Computed values

[r²SCAN] La2RuAu (space group #38): modulus of rigidity = 21.4 GPa, elastic modulus = 57.9 GPa, Poisson's ratio = 0.35, volumetric mass density = 9.30 g/cm^3, B = 65.4 GPa, universal elastic anisotropy index = 0.47
[r²SCAN+rVV10] C17H11ClO2 (space group P21): me* (DOS) = 7.6 mₑ, effective DOS Nc (T = 300 K) = 5.2e+20 cm^-3, energy difference between the first and second conduction bands = 0.00 eV, effective mass (holes) = 17 mₑ, m*_DOS,h = 15 mₑ, VB effective density of states at 300 K = 1.5e+21 cm^-3
[r²SCAN+rVV10] Tl2HfCl4F2 (space group #12): electron effective mass along the b axis = 0.80 mₑ, electron effective mass in a direction tilted 16 degrees from the a axis = 2.1 mₑ, effective mass of electrons at an angle of 16° to the normal of the ab plane = 3.3 mₑ
[r²SCAN] ZrV5P3 (space group #11): magnetic moment = 0.00 Bohr magnetons per atom
[r²SCAN] CeSmN2 (space group #166): average imaginary part of the interband relative permittivity (800–2500 nm) = 10
[r²SCAN] Sr6PtAg2N (space group #14): calculated band-gap energy = 0.00 eV
[r²SCAN] Ca2CoGe2 (space group #12): maximum ρλ over the transport axes = 99.2 ×10⁻¹⁶ Ω m²
[r²SCAN] Nd4GaSbS9 (space group #41): me* (DOS) = 2.2 mₑ, effective DOS Nc (T = 300 K) = 8.4e+19 cm^-3, energy difference between the first and second conduction bands = 0.00 eV, effective mass (holes) = 5.7 mₑ, m*_DOS,h = 6.9 mₑ, VB effective density of states at 300 K = 4.5e+20 cm^-3
[r²SCAN] Mg2HfSnN4 (space group P2/m): energy separation ΔE to the next valence band = 0.01 eV
[r²SCAN+rVV10] Ca4BiSbO (space group I4mm): energy above the convex hull = 0.0 meV per atom, E_coh = 4.25 eV/atom, volumetric mass density = 4.68 g/cm^3, ΔHf (incl. SOC) = -1.808 eV/atom
[r²SCAN+U+rVV10] Ra2NiCl6 (space group #225): magnitude of the Ni spin magnetic moment with spin-orbit coupling = 1.65 μB
[r²SCAN+rVV10] Rb3Sr2NpSe6 (space group C2/m): conduction-band effective mass = 3.70 mₑ
[r²SCAN] K2HfZr2S6 (space group #12): formation energy = -1.82 eV/atom
[r²SCAN+rVV10] C10H8Br2CuN2 (space group C2/c): energy separation between the spin-up and spin-down valence band maxima = 0.17 eV, conduction band edge splitting ΔEc between spin channels = 0.55 eV
[r²SCAN+rVV10] K3NaZr2Te6 (space group #12): bulk modulus = 29 GPa
[r²SCAN+U] Er2CuB4O10 (space group #14): site-projected moment m(Cu), neglecting 4f moments = 0.71 μB